Simulation summary

Formula; Symmetry; System; Functional; Energy relative to the unstrained structure [meV atom⁻¹]; avg. in-plane stress (+ = tension) [GPa]
hexagonal CuH; P6₃mc, #186; +2% (101̄0) biaxial strain, out-of-plane dimension fixed; PBEsol; 4.484; 4.974